First-principles data

DFT-r2SCAN run on orthorhombic Ni3LaB (Imma) finished: unscreened Drude plasma energy = 2.18 eV, minimum principal-axis bare plasma energy ħω_p,min = 1.92 eV, lowest plasmon energy = 10.18 eV, −ε′/ε″ (633 nm) = 0.27, solar absorptance of an opaque sample = 41 %, visible transmittance T_vis at a film thickness of 10 nm = 23 %
DFT-r2SCAN run on D022 TaNi3 (I4/mmm) finished: unscreened Drude plasma energy = 4.33 eV, minimum principal-axis bare plasma energy ħω_p,min = 4.03 eV, lowest plasmon energy = 10.19 eV, interband absorption onset energy = 0.48 eV, solar absorptance of an opaque sample = 45 %, visible transmittance T_vis at a film thickness of 10 nm = 13 %